Q: What does PBEsol give for an Ag_Mg center (site 2 of 3) in ZnMgO₂ [P3m1, No. 156] (1-in-9 replacement)?
A: The substitution energy is 6.52 eV.

Task: estimate the HSEsol result for a (110) slab of HgMgS₂ [Pmc2₁, No. 26] (slab thickness = 10.6 Å).
Answer: electron affinity 4.15 eV

Q: What does r2SCAN give for a N_O center (3-fold site) in ZnMg₃Si₂O₈ [R3̄m, No. 166] (1-in-16 replacement)?
A: The lattice constant a is 5.762 Å, the lattice constant c is 13.87 Å, the mean distance from the doped site to its nearest neighbour is 1.726 Å and the change in volume per atom is 0.772 %.

Q: What does vdW-DF2 give for a 2D sheet of In₄Se₃S [P2/m, No. 10] (1 layer thick) (remark: doubtful: it includes the strain energy of another functional's geometry)?
A: The formation energy is -0.43 eV per atom.

Q: What does LDA give for a Ge_Si center (4-fold site) in NiZr₂Si₂ [C2/m, No. 12] (1-in-12 replacement) (remark: doubtful: it includes the strain energy of another functional's geometry)?
A: The substitution energy is 0.41 eV.

Task: estimate the vdW-DF3-opt1 result for Ru substituting for V in C15 TaV2 [Fd-3m] (1 in 16).
Answer: density of states within about 0.4 eV of the Fermi level 1.095 states/eV per atom

Task: estimate the HSE06 result for a 2D sheet of CrCl₃ (chromium(III) chloride).
Answer: electron affinity 4.42 eV

Q: What does rVV10 give for WTaS₃Te [Cm, No. 8]?
A: The bulk modulus is 46 GPa.